First-principles data

Formula; Space group; Method; Remark; Highest optical phonon frequency at Γ [cm-1]
ordered Ga0.8Al0.2P0.2Sb0.8; R3m, #160; SevenNet-0 (machine-learned potential); without LO-TO splitting; 320